Simulation summary

Pb2GaNbO6 (space group P4/mmm, #123) by DFT-PBE (remark: doubtful: it includes the strain energy of another functional's geometry) -> formation enthalpy -1.87 eV atom⁻¹
ordered Na0.25Li1.75O (space group Cm, #8) by DFT-PBE (remark: doubtful: it includes the strain energy of another functional's geometry) -> formation enthalpy -1.72 eV atom⁻¹
SnSe2O6 (space group P21/c) by DFT-PBE -> formation enthalpy -1.07 eV atom⁻¹
Li2BiSbO6 (space group R3) by DFT-PBE (remark: doubtful: it includes the strain energy of another functional's geometry) -> formation enthalpy -1.42 eV atom⁻¹
ZrAlB4 (space group Pmmm, #47) by DFT (LDA) -> formation enthalpy -0.50 eV atom⁻¹
Li3NbS4 (space group P-43m, #215) by MACE-MPA-0 (machine-learned potential) -> formation enthalpy -1.15 eV atom⁻¹
Er2Mn3As4 (space group P21/c, #14) by DFT-PBE -> formation enthalpy -0.62 eV atom⁻¹
In4NP2As (space group R3m, #160) by DFT-PBEsol (remark: doubtful: it includes the strain energy of another functional's geometry) -> formation enthalpy 0.00 eV atom⁻¹
YSc2Ga2N5 (space group Immm, #71) by rev-vdW-DF2 (remark: doubtful: it includes the strain energy of another functional's geometry) -> formation enthalpy -1.23 eV atom⁻¹
GeSb2S4 (space group I-4m2, #119) by DFT-PBEsol -> formation enthalpy -0.20 eV atom⁻¹
cubic barium titanium oxide (space group Pm-3m, #221) by SevenNet-0 (machine-learned potential) -> formation enthalpy -3.13 eV atom⁻¹ [experimental value: BaTiO3 (P4mm): formation enthalpy -1659.8 kJ/mol (298 K)]
boron arsenide (space group P-6m2, #187) by rev-vdW-DF2 -> formation enthalpy 0.42 eV atom⁻¹
Hf2PtNiGe2 (space group P-4m2, #115) by SevenNet-l3i5+D3(BJ) (machine-learned potential) -> formation enthalpy -0.87 eV atom⁻¹
HgFeAl4Se8 (space group F-43m, #216) by DFT-r2SCAN (remark: doubtful: it includes the strain energy of another functional's geometry) -> formation enthalpy -0.76 eV atom⁻¹
Nb3VN4 (space group Pm-3m, #221) by revPBE (remark: doubtful: it includes the strain energy of another functional's geometry) -> formation enthalpy -0.83 eV atom⁻¹
SrCa2F6 (space group P-3m1, #164) by DFT-r2SCAN -> formation enthalpy -4.23 eV atom⁻¹
CoNi3 (space group P63/mmc, #194) by PET-OMat-S (machine-learned potential) -> formation enthalpy 0.01 eV atom⁻¹
ordered Ge0.25Si0.75O2 (space group P321, #150), P321 order with 12% unlike pairs by PW91 (remark: doubtful: it includes the strain energy of another functional's geometry) -> formation enthalpy -2.44 eV atom⁻¹
Cs2LiBiCl6 (space group P4/mmm, #123) by DFT-PBEsol -> formation enthalpy -1.59 eV atom⁻¹
FeCo (space group R-3m, #166) by DFT (LDA) (remark: doubtful: it includes the strain energy of another functional's geometry) -> formation enthalpy 0.16 eV atom⁻¹
SrHfO2 (space group R3m) by TPSS (remark: doubtful: it includes the strain energy of another functional's geometry) -> formation enthalpy -2.45 eV atom⁻¹
19H-SiC (space group P3m1) by MACE-MPA-0 (machine-learned potential) -> formation enthalpy -0.28 eV atom⁻¹ [experimental value: SiC (phase not stated): formation enthalpy -65.3 kJ/mol (298 K, marked uncertain)]
Sn3ZnO4 (space group Pm-3m, #221) by DFT (LDA) (remark: doubtful: it includes the strain energy of another functional's geometry) -> formation enthalpy -1.10 eV atom⁻¹
ScBiNi2O6 (space group C2, #5) by PBE+U -> formation enthalpy -1.84 eV atom⁻¹
NbMoN2 (space group Pmm2, #25) by DFT (LDA) (remark: doubtful: it includes the strain energy of another functional's geometry) -> formation enthalpy -1.18 eV atom⁻¹
HfTaW2Si4 (space group Pmmm) by PET-MAD-S 1.6 (machine-learned potential) -> formation enthalpy -0.03 eV atom⁻¹
FeBF5 (space group P4/n) by PBE+U -> formation enthalpy -2.94 eV atom⁻¹
Ru2Pt (space group R32) by optB86b-vdW (remark: doubtful: it includes the strain energy of another functional's geometry) -> formation enthalpy 0.07 eV atom⁻¹
ordered In0.6Ga0.4N (space group C2/m, #12) by DFT-PBE (remark: doubtful: it includes the strain energy of another functional's geometry) -> formation enthalpy 0.25 eV atom⁻¹
ordered GaP0.25As0.75 (space group Pm, #6) by PET-OMAD-S (machine-learned potential) -> formation enthalpy -0.33 eV atom⁻¹
Cs4PbCTe (space group R3m, #160) by PET-OMat-S+D3(BJ) (machine-learned potential) -> formation enthalpy 0.07 eV atom⁻¹
ordered Hf0.25Zr0.75N (space group Cmmm, #65) by DFT-PBE (remark: doubtful: it includes the strain energy of another functional's geometry) -> formation enthalpy -1.95 eV atom⁻¹